First-principles data

When SnGe (space group C2/m) (+1.5% biaxial strain in the (001) plane) is calculated with PET-OMAD-S (machine-learned potential), the cell volume per atom is 22.9 A^3/atom. When Mo3Fe3Ge2 (space group Pmmm) (-4.5% uniaxial strain along [100], other dimensions held) is calculated with PBE, the D(E) averaged from about 0.2 eV below to about 0.2 eV above EF is 0.835 states/eV per atom, the spin polarization near the Fermi level is -33.46 %, the largest single-site spin moment (m_max) is 2.200 μB, the strain energy Es is 20.64 meV per atom and the uniaxial stress (tension positive) is -10.80 GPa. When α-elemental tin (space group No. 227) is calculated with PBE, the incompressibility is 37 GPa. As measured, Sn (Fd-3m) has a bulk modulus of 42.5 GPa (semiconducting form). We ran r2SCAN on In₂Ga₃PSb₄ (space group No. 160) (remark: doubtful: the k-mesh, or the interpolation on it, may be too coarse) and found that its D(E) averaged from about 0.2 eV below to about 0.2 eV above EF is 0.064 states/eV per atom. We ran PBE on Nb₃CoPd₂Ge₃ (space group No. 38) and found that its formation energy per atom is -0.43 eV atom⁻¹. We ran AM05 on low quartz (silicon dioxide) and found that its incompressibility is 29 GPa. In the lab, SiO2 (P3221) shows a bulk modulus of 37.4 GPa (quartz). We ran MACE-MPA-0 (machine-learned potential) on Pd₂CoNi (space group No. 156) and found that its frequency of the lowest Γ-point optical mode (negative values denote imaginary frequencies) is 65.19 1/cm. We ran SevenNet-l3i5 (machine-learned potential) on AuAgSn8 (space group C222) (-1.5% biaxial strain in the (001) plane) and found that its strain energy Es is 2.039 meV per atom and its mean biaxial stress (tension positive) is -0.832 GPa.